DFT results

We ran r2SCAN+rVV10 on a film of Cu3Au-type HfIr$_{3}$ (100) on rhombohedral Ba$_{2}$NF (10$\bar{1}$4) (remark: this method failed a lab check: work of separation) and found that its work of separation (WoS) is 2.38 J/m².

When Ta$_{3}$Ir/amorphous SiO$_{2}$ is calculated with r2SCAN with HSE06 band edges (remark: a learned potential made the glass; doubtful), the Schottky barrier height for holes is 5.196 eV.

When a TaRu/InAlAs$_{2}$ (001) Schottky junction is calculated with DFT (r2SCAN), the interface energy is 0.60 J/m².

When P63/mmc Sm(0001) on F-43m GaSb(110) is calculated with r2SCAN+rVV10 with HSE06 band edges (remark: this method failed a lab check: a barrier's change between two metals on one substrate; 4f levels left out), the Schottky barrier height for electrons is 0.36 eV and the Schottky barrier height for holes is 0.25 eV.

When Ta on CdSe(0001) is calculated with DFT (r2SCAN), the interface energy is 0.12 J/m².

When Ge with an amorphous Mg$_{0.7}$In$_{0.3}$O$_{1.15}$ overlayer is calculated with DFT (r2SCAN) (remark: a learned potential made the glass; this method failed its lab check), the dielectric film density is 4.306 g/cc and the high-frequency dielectric constant of the insulator is 3.421.

When a HfW$_{2}$/ZnO (10$\bar{1}$0) Schottky junction is calculated with DFT (r2SCAN), the interface energy is -0.79 J/m².

We ran a dielectric-dependent hybrid + spin-orbit coupling on SrZr0.25Ti0.75O3/Na0.5Ag0.5NbO3 on NdGaO3(001) (remark: this method failed a lab check: barrier for electrons) and found that its barrier height for electrons going from the first layer to the second layer is -0.539 eV.

When R-3 Pd20Te7(10-11) on P63mc AlN(10-10) is calculated with r2SCAN+rVV10 with HSE06 band edges (remark: this method failed a lab check: a barrier's change between two metals on one substrate), the Schottky barrier height for electrons is 3.29 eV and the Schottky barrier height for holes is 2.36 eV.

When tetragonal CuInSe$_{2}$ (110) covered by tetragonal AlInAs$_{2}$ (100) [zincblende (110)] is calculated with r2SCAN+rVV10 (remark: not checked against measurements), the barrier height for holes going from the film to the substrate is -0.18 eV and the barrier height for electrons going from the substrate to the film is 0.94 eV.

We ran r2SCAN with HSE06 band edges on Sn on BeTe(110) (remark: this method failed a lab check: a barrier's change between two contacts on one III–V crystal; this method failed a lab check: a barrier's change between two nitrides or other such compounds on Si or Ge) and found that its Schottky barrier height for electrons is 1.63 eV and its Schottky barrier height for holes is 0.78 eV.

When a NbAu$_{2}$/Si (110) Schottky junction is calculated with DFT (r2SCAN), the interface energy is 0.79 J/m².